- Mo(PhEt) adsorbed on Mo(110) precovered with 8.0 O per nm², 1.12 nm² cell, PhEt: ethylbenzene: rev-vdW-DF2 shortest Mo_ads–Mo_surf distance 2.56 Å, d$_{max}$(C-C) within the adsorbate 1.53 Å, r$_{max}$(Mo–C), adsorbate-internal bonds 2.37 Å